First-principles data

According to r2SCAN + SOC, conduction electrons in Cd₂(SO₄)(OH)₂ [C2/c] has a highest power factor over relaxation time (300 K) of 2.7 ×10¹⁰ W/(m K² s), a highest power factor over relaxation time (600 K) of 7.6 ×10¹⁰ W/(m K² s) and a highest power factor over relaxation time (900 K) of 14 ×10¹⁰ W/(m K² s).
At the HSE06 + SOC level, hole transport in Zr₂TiNi₂Pd₂As₄ [Pm] shows a highest power factor over relaxation time (300 K) of 3.0 ×10¹⁰ W/(m K² s), a highest power factor over relaxation time (600 K) of 5.5 ×10¹⁰ W/(m K² s) and a highest power factor over relaxation time (900 K) of 5.0 ×10¹⁰ W/(m K² s).
According to r2SCAN+rVV10, CsEuAsS₃ [P2₁/c] (T = 300 K) has a median free path (heat carriers) of 7.7 nm, a median speed (heat carriers) of 1.5 km/s and a median lifetime (heat carriers) of 4.4 ps.
According to r2SCAN+rVV10 and r2SCAN, Sr₄Se₃S [P4/mmm] has a strongest infrared line of 150 cm-1, a strongest infrared line's intensity of 881 km/mol, a total infrared intensity of 1874 km/mol and a highest polar longitudinal frequency of 259 cm-1.
According to r²SCAN, Nd₂MgRuO₆ [P2₁/c] (remark: 4f levels left out) has a calculated least direct gap of 0.47 eV.
According to r²SCAN, InTaO₄ [C2/m] has a highest phonon frequency of 996 cm-1, a highest longitudinal phonon frequency at gamma of 996 cm-1, a mean phonon frequency of 360 cm-1, a Debye temperature of the mean phonon frequency of 690 K, a widest phonon gap of 39 cm-1 and a zero point energy of 66.9 meV/atom.
According to r²SCAN, CuPSe [Pnma] (remark: may be too low, without LO-TO splitting) has a highest phonon frequency of 430 cm-1.
At the r²SCAN level, Ca2Cu6P5 [I4/mmm] shows a plasma energy of 3.1 eV, a root mean square Fermi speed of 0.55 ×10⁶ m/s, a states of both spins at Fermi level of 0.17 per eV per atom, an electron phonon coupling lambda of 0.50, a transport electron phonon coupling of 0.41 and a phonon energy below which half of the transport coupling lies of 9.3 meV.